| Crystal | Space group | Method | Remark | Result |
|---|---|---|---|---|
| Rh2ZnSi | No. 123 | HSE06 | - | elastic stiffness c13 169.8 GPa; elastic stiffness c33 210.6 GPa; elastic stiffness c44 87.84 GPa; ν (Hill average) 0.330; longitudinal sound speed in the polycrystalline material 5.652 km/s; transverse wave speed cT in a polycrystalline solid 2.845 km/s |
| SrLi2O2 | No. 141 | rigid-ion Morse (force field) | without LO-TO splitting | highest-frequency Γ mode without LO–TO splitting 943 cm⁻¹ |